PBEsol ΔSCF on r2SCAN+rVV10 geometries gives a C atom (in C4F5; bonded to 2 C and F) of reacted hexafluorobutadiene (split into C4F5 (on O) and F (on Hf)) on aminated monoclinic HfO$_{2}$(001) (bridging NH$_{2}$: 3.8 nm⁻², bridging OH: 3.8 nm⁻²) (adsorption density 0.95 nm⁻²) (remark: its lab check passed, but had no case like this; the surface is metastable, as it has a lower form; other products may be lower) a core-level C 1s binding energy (from the vacuum level of the adsorbate-free surface, calibrated to one measured line) of 291.76 eV.